formula & system & theory & remark & minimum H(molecule)–Si(surface) distance [Å] & z-position of the precursor Ru relative to the top heavy atom of the undisturbed layer [Å] & Bader net charge of the adsorbate [e] \\
\hline
methylated amorphous SiO2 (a model of SiOCH), with 2.8 Si-CH3 and 1.4 OH per nm² & tricarbonyl(trimethylenemethane)ruthenium adsorbed on a full inhibitor layer of (dimethylamino)trimethylsilane (bound by SiMe3(NMe2) + H* → SiC3H9* + C2H7N; 0.7 per nm²), 1.45 nm² cell & r2SCAN+rVV10 & one patch of a glass that a learned potential made; the slab may have a lower form & 2.92 & -0.1 & -0.01 \\